First-principles data

According to r2SCAN, Re2Si16Ta9 (C2, monoclinic) (intermediate defect pair) has a mean density of states in a window of roughly ±0.4 eV centred on E_F of 0.353 states/eV per atom and a pair interaction energy E_int (negative values indicate attraction) of -1.003 eV. At the r2SCAN+SOC level, the Ge_Pt defect in fluorite-type Al2Pt (1 in every 16 substituted) (remark: doubtful) shows an energy of substitution of 2.02 eV. At the r2SCAN level, orthorhombic perovskite CoF3Na (001) (10.7 Å thick layer) (remark: not the ground state) shows an ionization potential of 4.97 eV. At the PET-OMAD-S (machine-learned potential) level, ordered Cd0.8Zn0.2S0.2Te0.8 (11-20) (R3m, rhombohedral) (8.9 Å thick layer) shows a surface energy σ of 0.23 J m-2.